Within DD-r2SCAN, K on Ga's site in wurtzite GaN (space group P63mc) (net spin 2 μB at charge 0 and 1 μB at charge -1) (remark: the spin is unsure; such values missed their lab check) is found to have a vertical emission energy if radiative (electron capture at charge 0) of 1.52 eV, a vertical photoionization energy (electron release from charge -1) of 2.87 eV, a vertical emission energy if radiative (hole capture at charge -1) of 0.82 eV and a vertical photoionization energy (hole release from charge 0) of 2.17 eV.

Within DFT-r2SCAN, a P-for-O substitution (P(O)) in monoclinic hafnium oxide (on the O site with 4 Hf neighbours at a mean 2.20 Å, net spin 1 μB at charge +4 and 0 μB at charge +3) (remark: it has rearranged away from the named sites; one charge is never the lowest (negative U); the host also self-traps holes; such energies were too low in their lab check) is found to have a vertical emission energy if radiative (hole capture at charge +3) of 0.16 eV and a vertical photoionization energy (hole release from charge +4) of 1.93 eV.

Within DFT-HSE06, a Ta interstitial defect (Ta(i)) in diamond cubic silicon (space group No. 227) (net spin 2 μB at charge +1 and 1 μB at charge 0) (remark: the spin is unsure; such energies were too low in their lab check) is found to have a vertical emission energy if radiative (electron capture at charge +1) of 0.43 eV, a vertical photoionization energy (electron release from charge 0) of 0.59 eV, a vertical emission energy if radiative (hole capture at charge 0) of 0.55 eV and a vertical photoionization energy (hole release from charge +1) of 0.71 eV.

Within DD-r2SCAN, a Pt-for-Si substitution (Pt(Si)) in beta-silicon nitride (net spin 1 μB at charge -1 and 0 μB at charge -2) (remark: the spin is unsure; a lower electronic state was found; such values missed their lab check) is found to have a vertical emission energy if radiative (electron capture at charge -1) of 2.33 eV, a vertical photoionization energy (electron release from charge -2) of 4.13 eV, a vertical emission energy if radiative (hole capture at charge -2) of 2.82 eV and a vertical photoionization energy (hole release from charge -1) of 4.63 eV.